With HSE06 on r2SCAN geometries, we obtain for an O atom (bonded to 2 In, 1 Ga and 1 Zn; to 2 In and 1 Zn without the defect; 2.47 Å from the defect) at an O vacancy with one H 2.8 Å away (charge -1; as H on metal; the missing O was bonded to 3 In; the metals nearest to the vacant site are In at 1.6 Å, In at 1.8 Å, In at 2.3 Å, In at 3.2 Å and Ga at 3.6 Å) in amorphous phase of In-Ga-Zn-O with 3:1:1 cation stoichiometry (remark: such values missed their lab check; a learned potential made the glass; it may ionize in a larger cell; metals trap two of the electrons, and in HSE06 such forms are almost never as stable as charge +1) a ¹⁷O quadrupolar coupling constant C_Q of -2.85 MHz.
With r2SCAN with semicore states, we obtain for an O atom (bonded to 2 In and 1 Zn at 1.82 to 2.10 Å) in amorphous phase of In-Ga-Zn-O with 5:1:6 cation stoichiometry (sample 5, generated by quenching, no defect introduced) (remark: such values missed their lab check; a learned potential made the glass) a ¹⁷O quadrupolar coupling constant C_Q of 4.00 MHz.
With r²SCAN, we obtain for an O atom (bonded to 2 In, 1 Ga and 1 Zn; 2.82 Å from the defect) at an O vacancy with one H 3.4 Å away (charge -1; as H on metal; the missing O was bonded to 1 In, 1 Ga and 2 Zn; the metals nearest to the vacant site are In at 1.4 Å, In at 2.1 Å, In at 2.1 Å, Zn at 3.0 Å and Ga at 3.4 Å) in amorphous phase of In-Ga-Zn-O with 4:2:3 cation stoichiometry (remark: such values missed their lab check; a learned potential made the glass; metals trap two of the electrons, and in HSE06 such forms are almost never as stable as charge +1) a ¹⁷O quadrupolar coupling constant C_Q of -2.27 MHz and a quadrupole asymmetry parameter η of 0.52.
Calculations on an O atom (bonded to 1 In and 2 Ga; 2.34 Å from the defect) at an O vacancy holding one H (charge -1; as H on metal; the missing O was bonded to 2 In and 2 Ga; nearest metals In at 1.6 Å, In at 2.1 Å, Ga at 2.2 Å, Ga at 2.3 Å and Zn at 3.4 Å) in amorphous phase of In-Ga-Zn-O with 2:3:1 cation stoichiometry with r²SCAN (remark: such values missed their lab check; a learned potential made the glass; metals trap two of the electrons, and in HSE06 such forms are almost never as stable as charge +1) yield a ¹⁷O quadrupolar coupling constant C_Q of 4.92 MHz and a quadrupole asymmetry parameter η of 0.47.
Calculations on an O atom (bonded to 3 In and 1 Zn; 3.79 Å from the defect) at interstitial H (charge +1; as a hydroxyl; nearest metals In at 2.6 Å, In at 2.7 Å, In at 2.8 Å, Zn at 3.0 Å and In at 3.1 Å) in amorphous In-Zn oxide (In:Zn = 1:1) with HSE06 on r2SCAN geometries (remark: such values missed their lab check; a learned potential made the glass) yield a ¹⁷O quadrupolar coupling constant C_Q of -2.11 MHz.
With LAK on r2SCAN geometries, we obtain for an O atom (bonded to 1 In and 3 Zn; 3.84 Å from the defect) at an O vacancy with one H 3.4 Å away (charge -1; as H on metal; the missing O was bonded to 4 Zn; the metals nearest to the vacant site are In at 1.8 Å, Zn at 1.9 Å, Zn at 1.9 Å, Zn at 2.7 Å and Zn at 3.1 Å) in amorphous In-Zn oxide (In:Zn = 1:3) (remark: such values missed their lab check; a learned potential made the glass; it may ionize in a larger cell; metals trap two of the electrons, and in HSE06 such forms are almost never as stable as charge +1) a ¹⁷O quadrupolar coupling constant C_Q of 2.86 MHz.
Calculations on an O atom (bonded to 3 Ga at 1.82 to 1.91 Å) in amorphous Ga2O3 (defect-free, quenched sample 6) with LAK on r2SCAN geometries (remark: such values missed their lab check; a learned potential made the glass) yield a ¹⁷O quadrupolar coupling constant C_Q of 5.04 MHz.
With LAK on r2SCAN geometries, we obtain for an O atom (bonded to 1 In, 2 Ga and 1 Zn; 3.61 Å from the defect) at two interstitial H from a split H2 (charge 0; as one H on metal and a hydroxyl; the metals nearest to either H are Zn at 1.6 Å, Ga at 2.4 Å, Zn at 2.5 Å, Ga at 2.6 Å and Zn at 2.7 Å) in underdense amorphous InGaZnO4 of density 5.53 g/cm³ (remark: such values missed their lab check; a learned potential made the glass) a ¹⁷O quadrupolar coupling constant C_Q of -3.17 MHz.
With LAK on r2SCAN geometries, we obtain for an O atom (bonded to 3 In; 3.63 Å from the defect) at an O vacancy with one H 2.1 Å away (charge -1; as H on metal; the missing O was bonded to 3 In and 1 Zn; the metals nearest to the vacant site are In at 1.6 Å, In at 1.8 Å, Zn at 2.4 Å, In at 2.8 Å and In at 3.5 Å) in amorphous In-Ga-Zn oxide (In:Ga:Zn = 10:1:1) (remark: such values missed their lab check; a learned potential made the glass; it may ionize in a larger cell; metals trap two of the electrons, and in HSE06 such forms are almost never as stable as charge +1) a ¹⁷O quadrupolar coupling constant C_Q of -4.58 MHz.
Calculations on an O atom (bonded to 2 Ga and 1 Zn at 1.86 to 1.89 Å) in a-GaZnO (Ga:Zn = 1:2) (sample 6, generated by quenching, no defect introduced) with LAK on r2SCAN geometries (remark: such values missed their lab check; a learned potential made the glass) yield a ¹⁷O quadrupolar coupling constant C_Q of 4.10 MHz.
With LAK on r2SCAN geometries, we obtain for an O atom (bonded to 3 In and 1 Ga; 1.85 Å from the defect) at interstitial H (charge -1; as a hydroxyl; nearest metals Ga at 2.4 Å, Ga at 2.5 Å, In at 2.6 Å, In at 2.7 Å and Zn at 3.2 Å) in amorphous In-Ga-Zn oxide (In:Ga:Zn = 3:1:2) (remark: such values missed their lab check; a learned potential made the glass; it may ionize in a larger cell; metals trap two of the electrons, and in HSE06 such forms are almost never as stable as charge +1) a ¹⁷O quadrupolar coupling constant C_Q of 2.26 MHz.
With HSE06 on r2SCAN geometries, we obtain for an O atom (bonded to 3 In; 3.48 Å from the defect) at an O vacancy holding one H (charge -1; as H on metal; the missing O was bonded to 1 In, 1 Ga and 1 Zn; nearest metals Ga at 1.5 Å, Zn at 1.9 Å, In at 2.0 Å, Zn at 3.4 Å and Zn at 3.7 Å) in amorphous phase of In-Ga-Zn-O with 2:1:2 cation stoichiometry (remark: such values missed their lab check; a learned potential made the glass; it may ionize in a larger cell; metals trap two of the electrons, and in HSE06 such forms are almost never as stable as charge +1) a ¹⁷O quadrupolar coupling constant C_Q of 4.19 MHz.
Calculations on an O atom (bonded to 2 In and 1 Zn; 3.42 Å from the defect) at interstitial H (charge -1; as a hydroxyl; nearest metals Zn at 2.2 Å, In at 2.3 Å, In at 2.4 Å, In at 2.6 Å and Zn at 2.7 Å) in amorphous In-Zn oxide (In:Zn = 2:1) with LAK on r2SCAN geometries (remark: such values missed their lab check; a learned potential made the glass; it may ionize in a larger cell; metals trap two of the electrons, and in HSE06 such forms are almost never as stable as charge +1; includes a lasting rearrangement of the glass) yield a ¹⁷O quadrupolar coupling constant C_Q of 4.09 MHz.
With HSE06 on r2SCAN geometries, we obtain for an O atom (bonded to 2 In and 2 Zn; 3.90 Å from the defect) at interstitial H (charge +1; as a hydroxyl; nearest metals Zn at 2.4 Å, Zn at 2.4 Å, Zn at 2.5 Å, In at 2.7 Å and Zn at 2.7 Å) in amorphous In-Zn oxide (In:Zn = 1:5) (remark: such values missed their lab check; a learned potential made the glass) a ¹⁷O quadrupolar coupling constant C_Q of 4.93 MHz.
With r2SCAN with semicore states, we obtain for an O atom (bonded to 2 In and 1 Zn at 1.94 to 2.08 Å) in amorphous phase of In-Ga-Zn-O with 3:2:1 cation stoichiometry (sample 4, generated by quenching, no defect introduced) (remark: such values missed their lab check; a learned potential made the glass) a ¹⁷O quadrupolar coupling constant C_Q of 5.80 MHz.
Calculations on an O atom (bonded to 3 Ga; 3.94 Å from the defect) at interstitial H (charge -1; as H on metal; nearest metals Ga at 1.6 Å, Ga at 2.9 Å, In at 3.4 Å, In at 3.4 Å and Ga at 3.5 Å) in amorphous In-Ga oxide (In:Ga = 1:5) with r²SCAN (remark: such values missed their lab check; a learned potential made the glass; usually not the lowest form at this charge) yield a ¹⁷O quadrupolar coupling constant C_Q of 5.53 MHz and a quadrupole asymmetry parameter η of 0.15.
With r²SCAN, we obtain for an O atom (bonded to 3 In and 1 Ga; 3.68 Å from the defect) at an O vacancy holding two H (charge +2; as one H on metal and a hydroxyl; the missing O was bonded to 3 Ga; nearest metals Ga at 1.8 Å, Ga at 2.3 Å, Ga at 2.7 Å, Ga at 3.0 Å and Ga at 3.0 Å) in a-InGaO (In:Ga = 1:2) (remark: such values missed their lab check; a learned potential made the glass) a ¹⁷O quadrupolar coupling constant C_Q of 1.88 MHz and a quadrupole asymmetry parameter η of 0.81.
With HSE06 on r2SCAN geometries, we obtain for an O atom (bonded to 2 In and 1 Ga; 2.84 Å from the defect) at interstitial H (charge -1; as H on metal; nearest metals Zn at 1.7 Å, In at 1.8 Å, Ga at 2.8 Å, In at 3.3 Å and In at 3.4 Å) in amorphous In-Ga-Zn oxide (In:Ga:Zn = 4:1:1) (remark: such values missed their lab check; a learned potential made the glass; usually not the lowest form at this charge) a ¹⁷O quadrupolar coupling constant C_Q of 4.95 MHz.
With r²SCAN, we obtain for an O atom (bonded to 3 In; 2.65 Å from the defect) at an O vacancy (charge +2; the missing O was bonded to 4 In; nearest metals In at 2.1 Å, In at 2.2 Å, In at 2.4 Å, In at 2.6 Å and In at 3.5 Å) in a-InGaO (In:Ga = 3:1) (remark: such values missed their lab check; a learned potential made the glass; the structure isn't a minimum in HSE06) a ¹⁷O quadrupolar coupling constant C_Q of 4.41 MHz and a quadrupole asymmetry parameter η of 0.74.
Calculations on an O atom (bonded to 3 Ga; 2.46 Å from the defect) at an O vacancy (charge 0; the missing O was bonded to 2 Ga and 1 Zn; nearest metals Zn at 1.5 Å, Ga at 1.6 Å, Ga at 1.8 Å, Ga at 3.1 Å and Ga at 3.3 Å) in a-GaZnO (Ga:Zn = 2:1) with HSE06 on r2SCAN geometries (remark: such values missed their lab check; a learned potential made the glass) yield a ¹⁷O quadrupolar coupling constant C_Q of -2.93 MHz.
Calculations on an O atom (bonded to 2 Ga at 1.77 Å) in a-GaZnO (Ga:Zn = 5:1) (sample 3, generated by quenching, no defect introduced) with LAK on r2SCAN geometries (remark: such values missed their lab check; a learned potential made the glass) yield a ¹⁷O quadrupolar coupling constant C_Q of 5.04 MHz.
Calculations on an O atom (bonded to 3 In; 2.57 Å from the defect) at interstitial H (charge -1; as H on metal; nearest metals In at 1.9 Å, In at 1.9 Å, In at 2.3 Å, In at 3.0 Å and Zn at 3.6 Å) in a-InZnO (In:Zn = 5:1) with LAK on r2SCAN geometries (remark: such values missed their lab check; a learned potential made the glass; usually not the lowest form at this charge) yield a ¹⁷O quadrupolar coupling constant C_Q of 4.23 MHz.
With HSE06 on r2SCAN geometries, we obtain for an O atom (bonded to 1 In, 1 Ga and 1 Zn; 3.15 Å from the defect) at interstitial H (charge -1; as H on metal; nearest metals Ga at 1.6 Å, Zn at 2.7 Å, Ga at 3.1 Å, Ga at 3.2 Å and Zn at 3.3 Å) in amorphous phase of In-Ga-Zn-O with 1:4:1 cation stoichiometry (remark: such values missed their lab check; a learned potential made the glass; usually not the lowest form at this charge) a ¹⁷O quadrupolar coupling constant C_Q of 4.93 MHz.
Calculations on an O atom (bonded to 2 In and 2 Zn; 2.92 Å from the defect) at an O vacancy holding two H (charge 0; as two H on metals; the missing O was bonded to 1 Ga and 2 Zn; nearest metals Ga at 1.9 Å, Zn at 1.9 Å, Zn at 2.1 Å, Zn at 3.1 Å and Ga at 3.3 Å) in amorphous phase of In-Ga-Zn-O with 1:1:2 cation stoichiometry with LAK on r2SCAN geometries (remark: such values missed their lab check; a learned potential made the glass) yield a ¹⁷O quadrupolar coupling constant C_Q of -2.96 MHz.